Calculated properties

bixbyite In2O3 in Ia-3, Al on In's site next to Mo on In's site, charge +1, spin 1, on the In site with 6 O at a mean 2.18 Å and the In site with 6 O at a mean 2.19 Å, about C1 symmetry, nucleus: In with 6 O at 2.11 to 2.28 Å, 3.37 Å from the atom with the most spin; DFT-HSE06 (remark: the isotropic part lacks core polarization); isotropic ¹¹⁵In hyperfine coupling a: 69.7 MHz; axial ¹¹⁵In hyperfine coupling b (A∥ = a + 2b): 1.14 MHz
(2×1) reconstruction of clean Ge(001), band of the antisymmetric Ge-H stretch of GeH3 bonded to Ge (2 modes per cell) at the reacting site after the step GeH4(g) → GeH3* + H* (at the two atoms of one dimer (bare Ge and bare Ge)), 2.6 nm² cell; DFT-PBEsol (remark: the product may have lower forms); mean length of the stretching bonds: 1.537 Å
gas-phase ligand exchange TaH3Cp2 + Zn(C2H5)2 → TaH2(C2H5)Cp2 + ZnH(C2H5); PBE0-D3(BJ)//ωB97X-D3(BJ) (remark: not checked against measurements; part of the path wasn't followed, so the barrier may be higher); transition-state enthalpy at 298 K (relative to the separated reactants, singlet path): 84.2 kJ/mol
monoclinic Ga2O3, point defect K_{Ga}, charge +1, spin 3/2, on the Ga site with 4 O at a mean 1.84 Å, about C1 symmetry, nucleus: K with 6 O at 2.22 to 3.22 Å, part of the defect, 2.22 Å from the atom with the most spin; PBEsol on HSE06 geometries (remark: a lower, rearranged state exists); net spin on the atom (in its Voronoi cell): 0.052 electrons
alpha-quartz O2Si in #154, point defect Os_{Si}, charge -1, spin 3/2, about C2 symmetry, nucleus: Si with 4 O at 1.60 to 1.63 Å, 3.01 Å from the atom with the most spin, mean of 2 alike; DFT-HSE06 (remark: the isotropic part lacks core polarization); isotropic ²⁹Si hyperfine coupling a: -3.42 MHz; axial ²⁹Si hyperfine coupling b (A∥ = a + 2b): -0.77 MHz
Al2O3(0001) (α phase, clean surface), Cl atom (in Cl5W; bonded to W; one of 3 alike) of reacted WCl6 (split into Cl5OW (with O from the slab, on Al) and Cl (on Al)), coverage 0.73 per nm²; PBEsol ΔSCF on r2SCAN+rVV10 geometries (remark: not checked against measurements; other products may be lower; less sure, as electrons probably drifted into a level that the hole pulls down); core-level Cl 2p3/2 binding-energy shift (relative to Cl bonded to W in gaseous WCl6): -1.09 eV
aqueous cleavage of the Si-O bond of Si(CH2CH2CF3)(CH3)2-OSiH3 (a cluster model of a silylated oxide or low-k film) by F⁻, 3 further explicit waters, etchant at 1 mol/L, associative path; ωB97M-V/SMD//B3LYP-D4 (remark: this method missed its lab check); gas-phase electronic part of the Gibbs energy barrier at 25 °C: -67.6 kJ/mol; continuum solvation part of the Gibbs energy barrier at 25 °C: 78.8 kJ/mol; zero-point part of the Gibbs energy barrier at 25 °C: 11.4 kJ/mol; thermal enthalpy part of the Gibbs energy barrier at 25 °C: -2.9 kJ/mol; entropic (-TΔS) part of the Gibbs energy barrier at 25 °C: 65.3 kJ/mol
Ge-H bond cleavage of cluster GeH2(SiH3)-H (SiGe model) by OH⁻(aq) with N(CH3)4⁺(aq), 3 further explicit waters, etchant at 1 mol/L, its parts already together, direct path with no adduct; ωB97M-V/SMD//B3LYP-D4 (remark: this method missed its lab check; no saddle was found, so a constrained structure stands in for it); electronic energy of the first transition state relative to the separated reactants (Ge-O forms and Ge-H breaks): 74.2 kJ/mol
perovskite CaTiO3 with 1 Ca replaced by La and 1 Ti by Sc in a supercell of 8 formula units, one quasi-random cell, stress-free, space group P1, pseudocubic axes a ≤ b ≤ c, single domain at 0 K and fixed strain; DFT (LDA) (remark: the same calculation in r2SCAN+rVV10 missed its lab check; the perovskite cell's tilts and polarity may come from its cation order; functionals disagree on how polar it is; the cell is polar, so this may be a frozen ferroelectric's response; r2SCAN+rVV10 overestimates undoped CaTiO3's permittivity); lowest principal static permittivity: 156; middle principal static permittivity: 203; highest principal static permittivity: 362
amorphous InGaZnO4 generated with a cooling rate of 3 K/ps, O atom (of those within 4 Å) whose 1s level changes most at an O vacancy (charge +2); r2SCAN ΔSCF (remark: not checked against measurements; a learned potential made the glass; without the cell's charged background, about 0.2 eV higher per unit of positive charge; some sites aren't minima in HSE06; some sites include a lasting rearrangement of the glass); core-level O 1s binding-energy shift (relative to its element's mean in the defect-free film, mean over the 4 sites where it's bonded to 1 In, 1 Ga and 1 Zn): 0.10 eV; core-level O 1s binding-energy shift (relative to its element's mean in the defect-free film, mean over the 4 sites where it's bonded to 1 In, 1 Ga and 2 Zn): 0.33 eV
dissociation of MoCl4* into MoCl3* and Cl* on the Si-terminated (112) surface of tetragonal MoSi2 precovered with 8.1 Cl atoms/nm², 1.24 nm² cell; harmonic transition-state theory on optB88-vdW//rev-vdW-DF2 (remark: the same calculation in rev-vdW-DF2 missed its lab check on clean surfaces' barriers; the layer has a lower arrangement that the search missed; the surface itself rearranges; may include a further rebuilding of the surface; no saddle, and the path may rise further; may be too fast, as any rise to the separated fragments isn't counted); log10 of the reaction probability per collision from the gas (300 °C, if the layer doesn't block it): -19.8
cubic O3Y2, H_{i}-Ge_{Y} complex, charge 0, on the Y site with 6 O at 2.28 Å, atom: O with 1 H at 1.00 Å and 3 Y at 2.27 to 2.39 Å, 1.0 Å from the defect; HSE06 ΔSCF on r2SCAN geometries (remark: such values missed their lab check); core-level O 1s binding-energy shift (relative to the perfect crystal): 1.52 eV